First-principles data

Q: What does r²SCAN+D4 give for triclinic HClO3 in P1?
A: The calculated lowest direct bandgap is 3.46 eV.

Task: estimate the HSE06 result for orthorhombic Hf2TiN4 in Imma.
Answer: calculated lowest direct bandgap 1.73 eV

Task: estimate the r²SCAN result for triclinic Ba5(O2)4(OH)2 in P1.
Answer: calculated lowest direct bandgap 2.89 eV

Task: estimate the r²SCANh result for RuCd2H6 in Fm-3m.
Answer: calculated lowest direct bandgap 4.05 eV and volumetric mass density 6.82 g/cm³